CHGNet 0.3.0 (machine-learned potential) gives Pb4Sn4Se2SbTe5 (space group R3m) (middle pair) an interaction energy of the pair (negative for attraction) of 0.037 eV.

PET-OMat-S (machine-learned potential) gives Pt9Ge5As (space group Pm) (close pair) an interaction energy of the pair (negative for attraction) of 0.009 eV.

SevenNet-l3i5 (machine-learned potential) predicts that a sheet of Ge9S9AsSe8 (middle pair) (remark: doubtful: the cells may differ in a second way, such as a distortion that only some of them made, so their differences needn't come from the stated change) has an interaction energy of the pair (negative for attraction) of -0.125 eV.

SevenNet-l3i5+D3(BJ) (machine-learned potential) gives Ga13Si2Al5B5As25 (space group Cm) (middle dopant–dopant configuration) an interaction energy of the pair (negative for attraction) of -0.017 eV.